Computed values

KAgI2 (P-3m1) by SCAN => V/N 35 Å³/atom
Si5C4Ge (R3m) by PBE => V/N 12 Å³/atom